First-principles data

LAK on r2SCAN geometries predicts that an O atom (bonded to 3 In at 2.04 to 2.07 Å) in amorphous In-Ga-O with In:Ga = 1:1 (defect-free, quenched sample 5) (remark: such values missed their lab check; a learned potential made the glass) has a ¹⁷O QCC (C_Q) of 4.10 MHz. LAK on r2SCAN geometries gives an O atom (bonded to 2 In and 2 Zn at 1.98 to 2.20 Å) in amorphous In-Zn-O with In:Zn = 1:1 (defect-free, quenched sample 6) (remark: such values missed their lab check; a learned potential made the glass) a ¹⁷O QCC (C_Q) of 3.55 MHz. DFT-r2SCAN predicts that an O atom (bonded to 3 Ga; 2.96 Å from the defect) at an O vacancy holding one H (charge -1; as H on metal; the missing O was bonded to 3 Ga; nearest metals Ga at 1.5 Å, Ga at 1.7 Å, Ga at 2.0 Å, Ga at 3.1 Å and Ga at 3.3 Å) in Ga<sub>2</sub>O<sub>3</sub> (amorphous) (remark: such values missed their lab check; a learned potential made the glass; metals trap two of the electrons) has a ¹⁷O QCC (C_Q) of 3.88 MHz and an electric field gradient asymmetry parameter of 0.64. DFT-r2SCAN gives an O atom (bonded to 3 In and 1 Zn; 3.46 Å from the defect) at interstitial H (charge -1; as a hydroxyl; nearest metals Zn at 2.5 Å, Zn at 2.6 Å, In at 2.8 Å, Ga at 3.0 Å and In at 3.2 Å) in amorphous phase of In-Ga-Zn-O with 2:1:3 cation stoichiometry (remark: such values missed their lab check; a learned potential made the glass; it may ionize in a larger cell; metals trap two of the electrons, and in HSE06 such forms are almost never as stable as charge +1; includes a lasting rearrangement of the glass) a ¹⁷O QCC (C_Q) of 2.27 MHz and an electric field gradient asymmetry parameter of 0.87. HSE06 on r2SCAN geometries gives an O atom (bonded to 3 Ga; 2.62 Å from the defect) at an O vacancy holding two H (charge 0; as two H on metals; the missing O was bonded to 2 In and 1 Ga; nearest metals Ga at 2.0 Å, In at 2.0 Å, In at 2.2 Å, Ga at 3.2 Å and Ga at 3.4 Å) in amorphous phase of In-Ga-Zn-O with 3:2:1 cation stoichiometry (remark: such values missed their lab check; a learned potential made the glass) a ¹⁷O QCC (C_Q) of 4.56 MHz. LAK on r2SCAN geometries predicts that an O atom (bonded to 3 In and 1 Zn at 2.04 to 2.28 Å) (the lower in coupling of 2 such) in amorphous In-Zn-O with In:Zn = 2:1 (defect-free, quenched sample 7) (remark: such values missed their lab check; a learned potential made the glass) has a ¹⁷O QCC (C_Q) of -1.17 MHz. LAK on r2SCAN geometries gives an O atom (bonded to 4 In; 2.79 Å from the defect) at an O vacancy holding two H (charge 0; as two H on metals; the missing O was bonded to 4 In; nearest metals In at 2.1 Å, In at 2.2 Å, In at 2.5 Å, In at 2.5 Å and Ga at 3.6 Å) in amorphous In-Ga-Zn oxide (In:Ga:Zn = 3:1:2) (remark: such values missed their lab check; a learned potential made the glass) a ¹⁷O QCC (C_Q) of -1.58 MHz. HSE06 on r2SCAN geometries gives an O atom (bonded to 3 In; 3.09 Å from the defect) at an O vacancy (charge +2; the missing O was bonded to 3 In; nearest metals In at 2.3 Å, In at 2.4 Å, In at 2.4 Å, In at 3.2 Å and In at 3.5 Å) in amorphous In-Zn-O with In:Zn = 5:1 (remark: such values missed their lab check; a learned potential made the glass) a ¹⁷O QCC (C_Q) of 5.12 MHz. HSE06 on r2SCAN geometries predicts that an O atom (bonded to 1 In and 2 Ga; to 1 In, 2 Ga and 1 Zn without the defect; 3.34 Å from the defect) at interstitial H (charge -1; as a hydroxyl; nearest metals In at 2.6 Å, In at 2.7 Å, In at 2.7 Å, In at 2.8 Å and In at 2.9 Å) in amorphous phase of In-Ga-Zn-O with 2:3:1 cation stoichiometry (remark: such values missed their lab check; a learned potential made the glass; it may ionize in a larger cell; metals trap two of the electrons, and in HSE06 such forms are almost never as stable as charge +1; includes a lasting rearrangement of the glass) has a ¹⁷O QCC (C_Q) of 5.16 MHz. r2SCAN with semicore states gives an O atom (bonded to 3 Zn at 1.88 to 1.90 Å) in amorphous Ga-Zn oxide (Ga:Zn = 1:5) (defect-free, quenched sample 5) (remark: such values missed their lab check; a learned potential made the glass) a ¹⁷O QCC (C_Q) of 3.80 MHz. LAK on r2SCAN geometries predicts that an O atom (bonded to 2 In and 2 Zn; 2.22 Å from the defect) at interstitial H (charge -1; as H on metal; nearest metals Zn at 1.7 Å, In at 1.8 Å, Zn at 2.8 Å, Ga at 3.1 Å and In at 3.2 Å) in amorphous In-Ga-Zn oxide (In:Ga:Zn = 3:1:1) (remark: such values missed their lab check; a learned potential made the glass; usually not the lowest form at this charge) has a ¹⁷O QCC (C_Q) of 2.89 MHz. HSE06 on r2SCAN geometries predicts that an O atom (bonded to 3 In; to 4 In without the defect; 3.68 Å from the defect) at interstitial H (charge -1; as H on metal; nearest metals In at 1.8 Å, In at 2.0 Å, In at 3.1 Å, In at 3.2 Å and In at 3.2 Å) in In<sub>2</sub>O<sub>3</sub> (amorphous) (remark: such values missed their lab check; a learned potential made the glass; usually not the lowest form at this charge) has a ¹⁷O QCC (C_Q) of 3.63 MHz. LAK on r2SCAN geometries predicts that an O atom (bonded to 1 Ga and 2 Zn at 1.82 to 2.00 Å) in amorphous Ga-Zn oxide (Ga:Zn = 1:1) (defect-free, quenched sample 6) (remark: such values missed their lab check; a learned potential made the glass) has a ¹⁷O QCC (C_Q) of 5.00 MHz. LAK on r2SCAN geometries predicts that an O atom (bonded to 1 In, 1 Ga and 1 Zn at 1.84 to 2.16 Å) in InGaZnO<sub>4</sub> quenched into the amorphous state at 3 K ps⁻¹ (defect-free, quenched sample 6) (remark: such values missed their lab check; a learned potential made the glass) has a ¹⁷O QCC (C_Q) of 5.07 MHz. DFT-r2SCAN gives an O atom (neighbours Ga at 1.83 Å (which has 4 O), Zn at 1.90 Å (4 O), In at 2.18 Å (3 O); 2.27 Å from the defect) at an O vacancy holding one H (charge -1; as H on metal; the missing O was bonded to 1 In and 2 Ga; nearest metals Ga at 1.9 Å, Ga at 2.0 Å, In at 2.3 Å, In at 3.0 Å and Zn at 3.5 Å) in amorphous In-Ga-Zn oxide (In:Ga:Zn = 2:1:1) (remark: such values missed their lab check; a learned potential made the glass; it may ionize in a larger cell; metals trap two of the electrons, and in HSE06 such forms are almost never as stable as charge +1; the sign means little, as η is near 1) a ¹⁷O QCC (C_Q) of 3.53 MHz and an electric field gradient asymmetry parameter of 0.87. LAK on r2SCAN geometries gives an O atom (bonded to 3 Ga; 3.76 Å from the defect) at interstitial H (charge -1; as H on metal; nearest metals Ga at 1.5 Å, In at 2.5 Å, Ga at 2.8 Å, Ga at 2.9 Å and Ga at 3.2 Å) in amorphous In-Ga-O with In:Ga = 1:5 (remark: such values missed their lab check; a learned potential made the glass; usually not the lowest form at this charge) a ¹⁷O QCC (C_Q) of 3.30 MHz. LAK on r2SCAN geometries predicts that an O atom (bonded to 2 In and 2 Ga at 1.87 to 2.38 Å) in amorphous In-Ga-Zn oxide (In:Ga:Zn = 1:2:1) (defect-free, quenched sample 5) (remark: such values missed their lab check; a learned potential made the glass) has a ¹⁷O QCC (C_Q) of 2.26 MHz. HSE06 on r2SCAN geometries predicts that an O atom (bonded to 1 Ga and 2 Zn; 2.93 Å from the defect) at an O vacancy with one H 3.9 Å away (charge -1; as H on metal; the missing O was bonded to 4 Zn; the metals nearest to the vacant site are Zn at 1.6 Å, Zn at 1.8 Å, Zn at 1.9 Å, Zn at 2.1 Å and Zn at 2.9 Å) in amorphous Ga-Zn-O with Ga:Zn = 1:2 (remark: such values missed their lab check; a learned potential made the glass; it may ionize in a larger cell; metals trap two of the electrons, and in HSE06 such forms are almost never as stable as charge +1) has a ¹⁷O QCC (C_Q) of 5.57 MHz. DFT-r2SCAN gives an O atom (bonded to 3 Ga; 3.25 Å from the defect) at an O vacancy holding one H (charge -1; as H on metal; the missing O was bonded to 3 Ga; nearest metals Ga at 1.5 Å, Ga at 1.5 Å, Ga at 1.8 Å, Ga at 3.3 Å and Ga at 3.5 Å) in amorphous Ga-Zn-O with Ga:Zn = 5:1 (remark: such values missed their lab check; a learned potential made the glass; metals trap two of the electrons) a ¹⁷O QCC (C_Q) of 6.39 MHz and an electric field gradient asymmetry parameter of 0.21. LAK on r2SCAN geometries predicts that an O atom (bonded to 1 In and 2 Zn; 3.84 Å from the defect) at an O vacancy (charge 0; the missing O was bonded to 1 In and 2 Zn; nearest metals Zn at 1.9 Å, Zn at 2.0 Å, Ga at 2.7 Å, In at 2.7 Å and Zn at 3.5 Å) in amorphous In-Ga-Zn oxide (In:Ga:Zn = 1:1:2) (remark: such values missed their lab check; a learned potential made the glass) has a ¹⁷O QCC (C_Q) of 4.42 MHz. DFT-r2SCAN gives an O atom (of a hydroxyl; neighbours Ga at 1.96 Å (which has 5 O), Ga at 2.28 Å (5 O), In at 2.28 Å (6 O); H at 0.990 Å; 0.99 Å from the defect) at interstitial H (charge +1; as a hydroxyl; nearest metals Ga at 2.4 Å, In at 2.6 Å, Ga at 2.7 Å, In at 2.7 Å and Ga at 2.8 Å) in amorphous In-Ga oxide (In:Ga = 2:1) (remark: such values missed their lab check; a learned potential made the glass) a ¹⁷O QCC (C_Q) of -4.47 MHz and an electric field gradient asymmetry parameter of 0.56. DFT-r2SCAN predicts that an O atom (neighbours Zn at 1.92 Å (which has 3 O), Zn at 2.01 Å (4 O), Zn at 2.05 Å (4 O), Zn at 2.07 Å (6 O); 2.24 Å from the defect) at an O vacancy with one H 3.2 Å away (charge -1; as H on metal; the missing O was bonded to 4 Zn; the metals nearest to the vacant site are Zn at 1.5 Å, Zn at 1.6 Å, Zn at 2.0 Å, Zn at 2.7 Å and Zn at 3.2 Å) in amorphous In-Zn-O with In:Zn = 1:3 (remark: such values missed their lab check; a learned potential made the glass; it may ionize in a larger cell; metals trap two of the electrons, and in HSE06 such forms are almost never as stable as charge +1) has a ¹⁷O QCC (C_Q) of -2.80 MHz and an electric field gradient asymmetry parameter of 0.79. HSE06 on r2SCAN geometries predicts that an O atom (bonded to 3 In and 1 Zn; 3.81 Å from the defect) at two interstitial H from a split H2 (charge 0; as one H on metal and a hydroxyl; the metals nearest to either H are Zn at 1.7 Å, Zn at 2.0 Å, In at 2.5 Å, In at 2.6 Å and In at 2.6 Å) in amorphous phase of In-Ga-Zn-O with 5:1:3 cation stoichiometry (remark: such values missed their lab check; a learned potential made the glass) has a ¹⁷O QCC (C_Q) of -2.51 MHz. HSE06 on r2SCAN geometries gives an O atom (bonded to 2 In and 2 Ga; 2.52 Å from the defect) at an O vacancy holding one H (charge +1; as H on metal; the missing O was bonded to 3 In and 1 Ga; nearest metals In at 2.1 Å, Ga at 2.2 Å, In at 2.2 Å, In at 2.5 Å and In at 3.4 Å) in amorphous In-Ga-O with In:Ga = 3:1 (remark: such values missed their lab check; a learned potential made the glass) a ¹⁷O QCC (C_Q) of 1.87 MHz. DFT-r2SCAN gives an O atom (bonded to 2 In and 1 Ga; 2.68 Å from the defect) at interstitial H (charge -1; as H on metal; nearest metals Ga at 1.6 Å, Zn at 1.8 Å, In at 2.5 Å, Zn at 2.7 Å and Ga at 3.1 Å) in amorphous phase of In-Ga-Zn-O with 4:1:1 cation stoichiometry (remark: such values missed their lab check; a learned potential made the glass; usually not the lowest form at this charge; includes a lasting rearrangement of the glass) a ¹⁷O QCC (C_Q) of 5.69 MHz and an electric field gradient asymmetry parameter of 0.39. HSE06 on r2SCAN geometries predicts that an O atom (bonded to 2 In and 2 Ga; 4.00 Å from the defect) at interstitial H (charge +1; as a hydroxyl; nearest metals Ga at 2.4 Å, Ga at 2.5 Å, In at 2.5 Å, Ga at 2.6 Å and In at 2.8 Å) in amorphous In-Ga-O with In:Ga = 1:2 (remark: such values missed their lab check; a learned potential made the glass) has a ¹⁷O QCC (C_Q) of -2.65 MHz. LAK on r2SCAN geometries predicts that an O atom (bonded to 4 Zn; 3.03 Å from the defect) at an O vacancy (charge +2; the missing O was bonded to 1 In and 3 Zn; nearest metals Zn at 2.2 Å, In at 2.3 Å, Zn at 2.3 Å, Zn at 2.5 Å and Zn at 3.3 Å) in amorphous In-Zn-O with In:Zn = 1:5 (remark: such values missed their lab check; a learned potential made the glass; the sign means little, as η is near 1) has a ¹⁷O QCC (C_Q) of 1.77 MHz. LAK on r2SCAN geometries gives an O atom (bonded to 2 Ga and 1 Zn; 2.89 Å from the defect) at an O vacancy holding one H (charge +1; as H on metal; the missing O was bonded to 2 Ga and 2 Zn; nearest metals Ga at 2.2 Å, Zn at 2.4 Å, Ga at 2.4 Å, Zn at 2.6 Å and Ga at 3.5 Å) in amorphous Ga-Zn oxide (Ga:Zn = 2:1) (remark: such values missed their lab check; a learned potential made the glass) a ¹⁷O QCC (C_Q) of 3.98 MHz.